DFT results

[r²SCAN+rVV10 shifted to the HSE06 gap] RbLaTiS₄ [P2₁/m]: refractive index along c* at a wavelength of 589 nm = 2.32, RI at 589 nm (along b) = 2.40, RI at 589 nm (along a) = 2.49
[r²SCAN shifted to the HSE06 gap] KAgC₂ [P4/mmm]: n_⊥c (λ = 589 nm) = 1.75, refractive index along the c axis at 589 nm = 2.24
[r²SCAN+rVV10 shifted to the HSE06 gap] RbAg₂TeCl₈ [P1̄]: n at 589 nm along the indicatrix axis 39° from the crystallographic c axis = 1.88, real part of the refractive index at 589 nm with the electric field 49° off the b axis = 1.99, RI at 589 nm (vibration direction 34° from a) = 2.18
[r²SCAN+rVV10 shifted to the HSE06 gap] Tl2TcI4Br2 [C2/m]: RI at 589 nm (vibration direction 61° from a) = 2.98, n at 589 nm along the indicatrix axis 22° from the crystallographic c axis = 3.36, RI at 589 nm (along b) = 3.43
[r²SCAN shifted to the HSE06 gap] Sr3Th2PuN6 [C2/m]: n at 589 nm along the indicatrix axis 51° from the crystallographic c axis = 2.63, RI at 589 nm (vibration direction 32° from a) = 2.77, RI at 589 nm (along b) = 3.03
[r²SCAN shifted to the HSE06 gap] Cs₂BaCeO₄ [P2/m]: n at 589 nm along the indicatrix axis 40° from the crystallographic c axis = 1.90, RI at 589 nm (along b) = 1.98, RI at 589 nm (vibration direction 21° from a) = 2.04
[r²SCAN+rVV10 shifted to the HSE06 gap] Rb₂PaOCl₅ [I4mm]: n_⊥c (λ = 589 nm) = 1.71, refractive index along the c axis at 589 nm = 1.73
[r²SCAN+rVV10 shifted to the HSE06 gap] NaPdPaTe₃ [Cmcm]: RI at 589 nm (along a) = 3.81, RI at 589 nm (along b) = 3.07, refractive index along the c axis at 589 nm = 3.22
[r²SCAN+U shifted to the HSE06 gap] CaLaTi₂O₆ [P2]: RI at 589 nm (along b) = 1.30, RI at 589 nm (along a) = 1.29, refractive index along the c axis at 589 nm = 2.13
[r²SCAN shifted to the HSE06 gap+SOC] GeAt₂ [R3̄m]: n_⊥c (λ = 589 nm) = 4.45, refractive index along the c axis at 589 nm = 3.65
[r²SCAN shifted to the HSE06 gap] Li₂MgTeSe₄ [Imma]: RI at 589 nm (along a) = 4.32, RI at 589 nm (along b) = 5.58, refractive index along the c axis at 589 nm = 4.34
[r²SCAN+U shifted to the HSE06 gap] Ba₇Ca₂Mn₃V₂O₂₀ [R3̄m]: n_⊥c (λ = 589 nm) = 2.06, refractive index along the c axis at 589 nm = 2.16
[r²SCAN+rVV10 shifted to the HSE06 gap] VSe₂ [Fmm2]: RI at 589 nm (along a) = 3.87, RI at 589 nm (along b) = 3.44, refractive index along the c axis at 589 nm = 3.94
[r²SCAN+U shifted to the HSE06 gap] Sr₂FeSbO₆ [I4/m]: n_⊥c (λ = 589 nm) = 2.07, refractive index along the c axis at 589 nm = 2.09
[r²SCAN+rVV10 shifted to the HSE06 gap] KNaHgS₂ [Cmme]: RI at 589 nm (along a) = 2.07, RI at 589 nm (along b) = 2.34, refractive index along the c axis at 589 nm = 2.21
[r²SCAN+U shifted to the HSE06 gap] MnScWO₆ [P4₂nm]: n_⊥c (λ = 589 nm) = 2.29, refractive index along the c axis at 589 nm = 2.48